formula & symmetry & theory & result \\
\hline
MnNb3S6 & P6322 & PBE & magnetization M 0.4 Bohr magnetons per atom \\
tetragonal BaMg2Al2N4 & No. 83 & PBE & compression modulus 123 GPa \\
CdI2-type CoO2 & - & r2SCAN+rVV10 & calculated lowest direct bandgap 0.24 eV \\
tetragonal ordered Ge0.25Si0.75O2 & No. 81 & PBE & D_calc 2.52 g/cm³; formation energy with respect to competing phases 11 meV/atom; cohesive energy 6.01 eV per atom \\